m-O₂Zr, complex of a carbon substitutional on oxygen and a titanium substitutional on zirconium, charge +2, on the O site with 3 Zr at 2.05 to 2.16 Å, atom: C with 2 O at 1.47 to 1.49 Å, 1 Ti at 1.98 Å and 2 Zr at 2.43 to 2.79 Å, part of the defect by PBEsol ΔSCF on r²SCAN geometries (remark: such values missed their lab check; less sure, as charge may have moved towards the hole) → ΔE_B(C 1s) relative to C_i (q = +4) -5.79 eV
amorphous In-Ga mixed oxide with a molar In-to-Ga ratio of 2:1, O atom (bonded to 3 In and 1 Ga; 3.21 Å from the defect) at an O vacancy (charge 0; the missing O was bonded to 2 In and 1 Ga; nearest metals Ga at 1.5 Å, In at 1.9 Å, In at 2.4 Å, In at 3.2 Å and Ga at 3.3 Å) by r²SCAN (remark: such values missed their lab check; a learned potential made the glass) → C_Q(¹⁷O) -1.54 MHz, η_Q 0.77